Computed values

clean amorphous Al2O3 surface, etch step *AlCl2 + HCl(g) → *AlCl2-Cl + H (on 1 O) (HCl splitting its H-Cl bond; once the site has reacted with 2 HCl), at a site with one Al that starts bonded to O at 1.84, O at 1.87, O at 1.90, Cl at 2.12 and Cl at 2.39 Å, 1.11 nm² cell; r²SCAN+rVV10 (remark: one patch of a glass that a learned potential made; charges from the smooth valence density); Bader charge of the reacting Al atom at the transition state 2.48 e; Bader charge of the reacting O atom at the transition state -1.56 e; Bader charge of the reacting Cl atom at the transition state -0.53 e; Bader charge of the reacting H atom at the transition state 0.46 e
α-quartz SiO2 (space group P3221), F on O's site next to S on O's site, net spin 1 μB at charge 0 and 0 μB at charge -1, in a metastable form at charge 0; DFT-r2SCAN (remark: it has rearranged away from the named sites; one charge is never the lowest (negative U); such energies were too low in their lab check); vertical optical ionization energy, electron to the conduction band, initial charge state -1 4.81 eV; vertical photoluminescence energy for hole capture at charge -1 1.79 eV
reaction Cu(hfac)(cod)* → Cu(hfac)* + cod* on Al-terminated θ-CuAl2(001) precovered with 3.8 C2H5 per nm², 1.83 nm² cell, cod: 1,5-cyclooctadiene, hfac: hexafluoroacetylacetonate; optB88-vdW//rev-vdW-DF2 (remark: the same calculation in rev-vdW-DF2 missed its lab check on clean surfaces' barriers; the surface itself rearranges; the layer rearranges into a higher form than its reference, and a lower one may exist; further bonds break past the saddle); apparent activation energy relative to the gas-phase reactant -2.33 eV
a free-standing (101) film of 8 cation layers cut from polar orthorhombic (Pca21) HfO2, polar axis c, with 3 H2O taken up on each face per 36 Å² cell; one-shot HSE06 on r²SCAN+rVV10 orbitals and geometries (remark: not checked against measurements; includes the effect of the field from its faces' net charge; it may have no barrier to the lower form; only metastable); slab energy in excess of the bulk crystal and free H2O at 0 K, divided by the total area of both surfaces 0.115 J/m^2; E − E_ref (ref.: bulk monoclinic P21/c with isolated H2O at 0 K) 104.4 meV per cation
amorphous In-Ga-Zn-O (In:Ga:Zn = 1:4:1), Zn atom (bonded to 4 O at 1.90 to 2.05 Å), melt-quench model no. 4, without defects; DFT-r2SCAN (remark: such values missed their lab check; a learned potential made the glass); C_Q(⁶⁷Zn) 19.1 MHz; EFG asymmetry parameter η 0.49
tetragonal O3SrTi (space group #140), substitutional gold on the titanium site, charge 0, spin 1/2, about C1 symmetry, nucleus: O with 1 Ti at 1.95 Å, 1 Au at 1.99 Å and 3 Sr at 2.63 to 2.81 Å, 1.99 Å from the atom with the most spin; r²SCAN on HSE06 geometries (remark: this charge is never the stable one; some of the distortion may be the host's own; in a test radical the isotropic part was over 25% off the all-electron value); Fermi contact hyperfine coupling a_iso of ¹⁷O -15.1 MHz; ¹⁷O anisotropic hfi parameter (A∥ − a)/2 -4.47 MHz
hydroxyl-terminated wurtzite ZnO(0001) with bridging OH at a surface density of 5.6 nm⁻², C atom (in C4H9O; bonded to O and 3 C) of the adsorbed product of the step OH* + tBuOH → OtBu* + H2O, surface coverage 0.92 nm⁻²; r²SCAN on r²SCAN+rVV10 geometries (remark: the slab has an unscreened polarization field; the product may have lower forms); C Bader charge (ground state) 0.61 e; Bader charge on C in the core-hole state, including the charge of the hole -0.52 e; adsorbate Bader electron gain in the core-hole state (overstates charge transfer) 0.18
reaction Ru(tmm)(CO)3* + O* → Ru(tmm)(CO)2* + CO2* on Ru(10-15) precovered with 8.9 O per nm², 1.69 nm² cell, tmm: trimethylenemethane; harmonic transition-state theory on optB88-vdW//rev-vdW-DF2 (remark: the same calculation in rev-vdW-DF2 missed its lab check on clean surfaces' barriers; the layer rearranges into a higher form than its reference, and a lower one may exist; an adsorbed state may be short-lived; the layer rearranges into a lower form than its reference; the layer has a lower arrangement that the search missed; the barrier may be far too high, as the path may not begin at the reactant's lowest pose; the search may have missed a lower arrangement of the layer; the barrier may be too low, as DFT didn't follow the whole path; DFT didn't follow the whole path; may be too fast, as any rise to the separated fragments isn't counted); common logarithm of the rate constant of the forward reaction in s⁻¹ per site, at 200 °C and unit coverages -4.1; common logarithm of the rate constant of the forward reaction in s⁻¹ per site, at 300 °C and unit coverages -1.1; common logarithm of the rate constant of the forward reaction in s⁻¹ per site, at 400 °C and unit coverages 1.0
gallium aluminum phosphide (GaAl3P4) (space group #215), interstitial sodium, alloy with ordered site occupancies; DD-RSH-CAM + a hydrogenic model with r²SCAN's band mass (remark: a lower state may be missing; this method missed its lab check); E(+/0) - E_VBM 2.31 eV; E_CBM - E(+/0) 0.15 eV
amorphous Ga2O3, Ga atom (bonded to 5 O; 3.51 Å from the defect) at interstitial H (charge +1; as a hydroxyl; nearest metals Ga at 2.4 Å, Ga at 2.5 Å, Ga at 2.5 Å, Ga at 2.6 Å and Ga at 3.0 Å); HSE06 on r²SCAN geometries (remark: such values missed their lab check; a learned potential made the glass); ⁷¹Ga C_Q -22.9 MHz
one adsorbed Fe atom on the bare (10-10) surface of AlN; transition-state theory on PBEsol with r²SCAN+rVV10's prefactor (remark: the same calculation in r2SCAN+rVV10 missed its lab check on barriers); single-path hopping rate in the most favorable direction at 25 °C 1e+06 s⁻¹; single-path hopping rate in the most favorable direction at 100 °C 2e+07 s⁻¹; single-path hopping rate in the most favorable direction at 250 °C 5.9e+08 s⁻¹; single-path hopping rate in the most favorable direction at 400 °C 3.8e+09 s⁻¹
hexagonal GaN, substitutional osmium on the gallium site, charge 0, spin 1/2, about Cs symmetry, nucleus: Os with 4 N at 1.98 to 2.07 Å, part of the defect and with the most spin; r²SCAN on HSE06 geometries; spin density integrated over the atom's Voronoi cell 0.596 electrons
reaction Co(iPr-dad)2* → Co(iPr-dad)* + iPr-dad* on Co/Si-terminated CoSi(100) precovered with 2.6 CH3 per nm², 1.56 nm² cell, iPr-dad: 1,4-diisopropyl-1,4-diazabutadiene; rev-vdW-DF2 (remark: this method missed its lab check on clean surfaces' barriers; any barrier to entering the layer is left out; no saddle, and the path may rise further); maximum energy along the proposed reaction path, relative to the gas-phase reactant -0.03 eV
amorphous In-Ga-Zn-O (In:Ga:Zn = 2:3:1), Ga atom (bonded to 5 O at 1.85 to 2.05 Å), melt-quench model no. 3, without defects; HSE06 on r²SCAN geometries (remark: such values missed their lab check; a learned potential made the glass); ⁷¹Ga C_Q 7.5 MHz
magnesium oxide (MgO) (space group #225), (210) surface, 15.9 Å slab model cleaved along a stepped path, 4.20 Å by 9.38 Å cell, Mg atom 1.80 Å deeper than the atom nearest the vacuum; DFT-r2SCAN; Bader charge 1.66 e; d_min(Mg-O) 2.029 Å
oxygen vacancy near the a-La2O3/a-HfO2 interface, d = 4.9 Å from interface 1 into a-La2O3, local coordination 4 × La; DFT-HSE06 (remark: one site in one model); net spin magnetic moment in charge state 0 0.00 μ_B; minimum La–La distance across the vacancy (q = 0) 3.78 Å; max. Hirshfeld spin per atom (La, q = 0) -0.09 μ_B
Ga-Zn-O in the amorphous phase (Ga:Zn at. ratio 1:1), O atom (bonded to 3 Ga; to 2 Ga and 1 Zn without the defect; 3.98 Å from the defect) at an O vacancy (charge +2; the missing O was bonded to 2 Ga and 1 Zn; nearest metals Zn at 1.6 Å, Ga at 2.2 Å, Ga at 2.6 Å, Zn at 3.2 Å and Ga at 3.3 Å); HSE06 on r²SCAN geometries (remark: such values missed their lab check; a learned potential made the glass; includes a lasting rearrangement of the glass); C_Q(¹⁷O) 4.95 MHz
4H-CSi, substitutional chlorine on the carbon site adjacent to substitutional vanadium on the silicon site, 4H polytype, charge +1, spin 3/2, on the quasi-cubic site of C and the quasi-cubic site of Si, about Cs symmetry, nucleus: C with 4 Si at 1.86 to 1.89 Å, 6.65 Å from the atom with the most spin, mean of 2 alike; PBEsol on HSE06 geometries; carbon-13 contact hyperfine coupling 12.5 MHz; anisotropic ¹³C HFC A_aniso (A∥ = A_iso + 2A_aniso) 0.35 MHz; spin density integrated over the atom's Voronoi cell 0.015 electrons
In-Ga-O in the amorphous phase (In:Ga at. ratio 1:2), 13 O atoms (those within 4 Å of the defect) at interstitial H (charge -1; as H on metal; nearest metals Ga at 1.7 Å, In at 1.9 Å, Ga at 3.0 Å, Ga at 3.3 Å and In at 3.3 Å); DFT-r2SCAN (remark: not checked against measurements; a learned potential made the glass; usually not the lowest form at this charge; without the cell's charged background, about 0.2 eV higher per unit of positive charge); average defect-induced change in the initial-state O 1s binding energy of the same atoms -0.20 eV
the sublimation Sr2(iPr-guan)4(s) → Sr2(iPr-guan)4(g), molecular crystal, space group P-1, 2 formula units per primitive cell; PBE0-D4//rev-vdW-DF2 (remark: the same calculation in rev-vdW-DF2 missed its lab check on differences between like compounds); magnitude of the static lattice energy (vibrations neglected) 155.3 kJ mol⁻¹; enthalpy of sublimation at 298 K, estimated as the static sublimation energy minus 2RT 150.4 kJ mol⁻¹; D4 contribution to ΔE_sub (static) 196.4 kJ mol⁻¹
Ga-Zn-O in the amorphous phase (Ga:Zn at. ratio 5:1), Ga atom (bonded to 4 O; 3.02 Å from the defect) at interstitial H (charge +1; as a hydroxyl; nearest metals Ga at 2.4 Å, Ga at 2.4 Å, Ga at 2.8 Å, Zn at 2.9 Å and Ga at 3.0 Å); HSE06 on r²SCAN geometries (remark: such values missed their lab check; a learned potential made the glass); ⁷¹Ga C_Q -9.3 MHz
substitutional N on an O site near the amorphous HfO2/amorphous In2O3 interface, within non-crystalline In2O3, 5.5 Å from interface no. 1; HISS (remark: one site in one model; the glass itself may hold the carrier; includes a wider rearrangement of the stack; a lower state of another sort isn't counted; an unsure charge correction; the same calculation in HSE06 missed its lab check); (+7/+5) charge transition level above the VBM of amorphous In2O3 1.97 eV; (+5/+4) charge transition level above the VBM of amorphous In2O3 2.96 eV
RuTi (space group Pm-3m), C trapped at a vacancy of Ti, C next to 4 Ru and 1 Ti; r²SCAN+rVV10 on rescaled r²SCAN geometries (remark: not checked against measurements); vacancy trapping energy of interstitial carbon neglecting zero-point energy (positive when trapping is favorable) 0.53 eV; trapping energy of interstitial carbon at the vacancy (positive if trapping is favourable, including r2SCAN zero-point energy) 0.57 eV
Si(100)-(2×1), with one F on each dimer atom, etch step (*Si)2(*SiF)SiF → the surface without it + SiF2(g) (SiF2 leaving, with its neighbour's F; doped with P; P in place of a subsurface Si, two bonds from the site), 1.18 nm² cell; r²SCAN+rVV10 (remark: a state is metallic, and so sensitive to the k-mesh; for the first to leave a perfect terrace; for very heavy doping, and the dopant's effect is uncertain by about 0.1 eV); zero-point vibrational energy correction to the reaction energy, products at infinite separation -0.14 eV